ordered AuAlTe₀.₂₅Se₁.₇₅ (Pm) by SevenNet-l3i5 (machine-learned potential) -> arithmetic mean of the Voigt and Reuss shear moduli 7.95 GPa, E_VRH 21.07 GPa, Poisson's ratio (Hill) 0.326, polycrystalline longitudinal elastic wave velocity v_l 2.291 km s⁻¹, v_t (polycrystal) 1.165 km s⁻¹, elastic Debye temperature θ_D 128.1 K
Hf₃Te₂Se (R32) by r2SCAN -> arithmetic mean of the Voigt and Reuss shear moduli 65.79 GPa, E_VRH 165.9 GPa, c11 163.6 GPa, c12 72.71 GPa, c13 92.90 GPa, c33 215.3 GPa
Ta₃Fe₂Au (P4/mmm) by PET-OMat-S (machine-learned potential) -> arithmetic mean of the Voigt and Reuss shear moduli 65.88 GPa, E_VRH 178.6 GPa, c11 292.8 GPa, c12 164.2 GPa, c13 159.4 GPa, c33 300.6 GPa
TiPdAu (I4mm) by SevenNet-l3i5 (machine-learned potential) -> arithmetic mean of the Voigt and Reuss shear moduli 35.39 GPa, E_VRH 98.56 GPa, c11 175.8 GPa, c12 154.8 GPa, c13 124.4 GPa, c33 217.8 GPa
Mg2CuF8 (C2/m) by SevenNet-0 (machine-learned potential) -> arithmetic mean of the Voigt and Reuss shear moduli 15.33 GPa, E_VRH 41.92 GPa, Poisson's ratio (Hill) 0.367, polycrystalline longitudinal elastic wave velocity v_l 4.558 km s⁻¹, v_t (polycrystal) 2.089 km s⁻¹, elastic Debye temperature θ_D 311.9 K
TiCuSiP (P4/nmm) by GAM -> arithmetic mean of the Voigt and Reuss shear moduli 127.0 GPa, E_VRH 302.2 GPa, c11 299.5 GPa, c12 171.0 GPa, c13 79.71 GPa, c33 237.4 GPa
TiGe₂SiO₈ (Cmmm) by rigid-ion Morse (force field) -> arithmetic mean of the Voigt and Reuss shear moduli 151.2 GPa, E_VRH 382.4 GPa, Poisson's ratio (Hill) 0.264, polycrystalline longitudinal elastic wave velocity v_l 9.577 km s⁻¹, v_t (polycrystal) 5.423 km s⁻¹, elastic Debye temperature θ_D 850.9 K
Sc₃Au₂Zn₄ (C2/m) by SevenNet-0 (machine-learned potential) -> arithmetic mean of the Voigt and Reuss shear moduli 19.69 GPa, E_VRH 55.19 GPa, Poisson's ratio (Hill) 0.401, polycrystalline longitudinal elastic wave velocity v_l 3.863 km s⁻¹, v_t (polycrystal) 1.568 km s⁻¹, elastic Debye temperature θ_D 200.9 K
TiPtS₂Se₂ (P3̄m1), on the lattice of TiSnS2Se2 by r²SCAN+rVV10 -> arithmetic mean of the Voigt and Reuss shear moduli 16.80 GPa, E_VRH 39.78 GPa, c11 117.0 GPa, c12 27.86 GPa, c13 3.54 GPa
Cd4MnSe4Te (I-4) by PET-OMat-S (machine-learned potential) -> arithmetic mean of the Voigt and Reuss shear moduli 13.90 GPa, E_VRH 37.59 GPa, c11 57.74 GPa, c12 32.57 GPa, c13 37.12 GPa, c33 53.18 GPa
ScYAl2O6 (P-3m1) by SevenNet-l3i5+D3(BJ) (machine-learned potential) -> arithmetic mean of the Voigt and Reuss shear moduli 86.29 GPa, E_VRH 224.1 GPa, c11 268.1 GPa, c12 133.4 GPa, c13 146.9 GPa, c33 281.8 GPa
CsNa₂PO₄ (I4̄2m) by PET-MAD-S 1.6 (machine-learned potential) -> arithmetic mean of the Voigt and Reuss shear moduli 18.86 GPa, E_VRH 50.32 GPa, c11 92.30 GPa, c12 41.43 GPa, c13 30.89 GPa, c33 71.05 GPa
TaRuCu₂ (Pmmn) by SevenNet-l3i5 (machine-learned potential) -> arithmetic mean of the Voigt and Reuss shear moduli 46.83 GPa, E_VRH 130.0 GPa, Poisson's ratio (Hill) 0.388, polycrystalline longitudinal elastic wave velocity v_l 4.573 km s⁻¹, v_t (polycrystal) 1.955 km s⁻¹, elastic Debye temperature θ_D 273.8 K
CaCoZn₃ (Pm3̄m) by SevenNet-l3i5 (machine-learned potential) -> arithmetic mean of the Voigt and Reuss shear moduli 18.41 GPa, E_VRH 50.48 GPa, c11 158.3 GPa, c12 18.37 GPa, c44 4.01 GPa, Poisson's ratio (Hill) 0.371
NiAu2 (Cmmm), Cmmm order by EAM (force field) (remark: doubtful: it relaxed to a cell whose proportions differ from the given one's by over 8%) -> arithmetic mean of the Voigt and Reuss shear moduli 38.03 GPa, E_VRH 105.6 GPa, ω_max(Γ) of the simulation cell 175.0 cm^-1, relative energy vs. I4/mmm ordering 5.112 meV per atom, Poisson's ratio (Hill) 0.388, polycrystalline longitudinal elastic wave velocity v_l 3.544 km s⁻¹
MgZr₇ (Immm) by MACE-MPA-0 (machine-learned potential) -> arithmetic mean of the Voigt and Reuss shear moduli 33.87 GPa, E_VRH 89.02 GPa, Poisson's ratio (Hill) 0.314, polycrystalline longitudinal elastic wave velocity v_l 4.604 km s⁻¹, v_t (polycrystal) 2.397 km s⁻¹, elastic Debye temperature θ_D 279.4 K
Zr₃Te (I4̄) by PET-OMAD-S (machine-learned potential) -> arithmetic mean of the Voigt and Reuss shear moduli 50.07 GPa, E_VRH 130.4 GPa, c11 173.3 GPa, c12 89.64 GPa, c13 68.77 GPa, c33 188.1 GPa
HfGeO₄ (Cmmm) by SevenNet-0+D3(BJ) (machine-learned potential) -> arithmetic mean of the Voigt and Reuss shear moduli 107.6 GPa, E_VRH 276.7 GPa, Poisson's ratio (Hill) 0.285, polycrystalline longitudinal elastic wave velocity v_l 6.737 km s⁻¹, v_t (polycrystal) 3.691 km s⁻¹, elastic Debye temperature θ_D 550.3 K
Sc₈MnCu₂ (C2/m) by MACE-MPA-0 (machine-learned potential) -> arithmetic mean of the Voigt and Reuss shear moduli 28.70 GPa, E_VRH 75.14 GPa, Poisson's ratio (Hill) 0.309, polycrystalline longitudinal elastic wave velocity v_l 5.093 km s⁻¹, v_t (polycrystal) 2.679 km s⁻¹, elastic Debye temperature θ_D 326.1 K
CaZnSb₂ (I4/mmm) by SG4 -> arithmetic mean of the Voigt and Reuss shear moduli 27.50 GPa, E_VRH 68.97 GPa, c11 102.5 GPa, c12 46.27 GPa, c13 26.51 GPa, c33 51.56 GPa
KTlCl₂ (R3̄m) by SevenNet-0 (machine-learned potential) -> arithmetic mean of the Voigt and Reuss shear moduli 6.93 GPa, E_VRH 18.35 GPa, c11 27.58 GPa, c12 12.38 GPa, c13 13.97 GPa, c33 21.32 GPa
EuTaS₄ (C2/c) by SevenNet-0 (machine-learned potential) -> arithmetic mean of the Voigt and Reuss shear moduli 14.50 GPa, E_VRH 38.93 GPa, Poisson's ratio (Hill) 0.342, polycrystalline longitudinal elastic wave velocity v_l 3.328 km s⁻¹, v_t (polycrystal) 1.629 km s⁻¹, elastic Debye temperature θ_D 190.6 K
Ag2MgGeSe3Te (Cm) by PET-OMat-S (machine-learned potential) -> arithmetic mean of the Voigt and Reuss shear moduli 13.43 GPa, E_VRH 36.44 GPa, Poisson's ratio (Hill) 0.357, polycrystalline longitudinal elastic wave velocity v_l 3.475 km s⁻¹, v_t (polycrystal) 1.639 km s⁻¹, elastic Debye temperature θ_D 180.6 K
ordered InAs₀.₂Sb₀.₈ (I4̄) by PBEsol -> arithmetic mean of the Voigt and Reuss shear moduli 21.09 GPa, E_VRH 54.71 GPa, c11 68.57 GPa, c12 30.49 GPa, c13 35.59 GPa, c33 63.92 GPa